{"formula": "ordered TiAsTe0.25Se0.75", "sg": "C2", "xc": "LDA", "remark": "doubtful: it includes the strain energy of another functional's geometry", "ΔH_mix relative to TiAsTe (Immm) and TiAsSe (Immm) [meV per atom]": 12.85}
{"formula": "WNb3C2N2", "sg": "Pmm2", "xc": "mBEEF", "remark": "doubtful: it includes the strain energy of another functional's geometry", "ΔH_f [eV atom⁻¹]": -0.55}
{"formula": "In4AuPdSc6", "sg": "I4/mmm", "xc": "r2SCAN", "D_calc [g cm⁻³]": 6.736, "nearest-neighbor distance averaged over all atoms [Å]": 2.992, "⟨d⟩ from the Pd site to its 8 NNs [Å]": 2.878}
{"formula": "ScMo5", "sg": "P4/mmm", "xc": "PET-OMAD-S (machine-learned potential)", "volume [A^3/atom]": 16.0}
{"formula": "SnPbZnMgS4", "sg": "P2/m", "xc": "LDA", "remark": "doubtful: it includes the strain energy of another functional's geometry", "ΔH_f [eV atom⁻¹]": -0.74}
{"formula": "γ-YPS", "sg": "P21/c", "xc": "r2SCAN", "lowest Γ-point phonon frequency excluding acoustic modes (imaginary reported as negative) [cm⁻¹]": 67.88, "mean electronic dielectric constant ε_∞": 3.088, "directionally averaged long-wavelength refractive index": 1.757, "measured": "Y2Si2O7 (phase not stated): refractive index = 1.738 (at 589 nm, middle principal value)"}
{"formula": "cubic indium monophosphide", "sg": "F-43m", "xc": "PET-OMAD-S (machine-learned potential)", "average κ_L at 300 K [W m⁻¹ K⁻¹]": 61.88, "mean phonon thermal conductivity κ_ph at 300 K, excluding phonon-isotope scattering [W m⁻¹ K⁻¹]": 62.52, "measured": "thermal conductivity = 68 W/(m K) (zincblende, 298 K)"}
{"formula": "SiGe3", "sg": "R-3m", "xc": "r2SCAN+rVV10", "volume [A^3/atom]": 21.9}